Calculated properties

CuO6Si2Zn (C2/c) by r2SCAN+U => mean Bader charge (Cu) 1.32 e, mean Bader charge (Zn) 1.37 e, mean Bader charge (Si) 3.33 e, mean Bader charge (O) -1.56 e
GdINa2O6 (P2_1/c) by r²SCAN => mean Bader charge (Na) 0.89 e, mean Bader charge (Gd) 2.21 e, mean Bader charge (I) 3.71 e, mean Bader charge (O) -1.28 e
B2O6PaRb2 (R-3m) by r²SCAN => mean Bader charge (Rb) 0.86 e, mean Bader charge (Pa) 2.73 e, mean Bader charge (B) 2.41 e, mean Bader charge (O) -1.54 e
GaRh2Sr2 (C2/c) by r²SCAN => mean Bader charge (Sr) 1.26 e, mean Bader charge (Rh) -1.25 e, mean Bader charge (Ga) -0.03 e